Simulation summary

## HfGe (Pnma), dilute Bi solute
r2SCAN results
solution enthalpy ΔH_sol of bismuth: 2.58 eV
solution energy of Bi referenced to its chemical potential at saturation: 2.58 eV
volume change per Bi solute atom: 13.8 Å3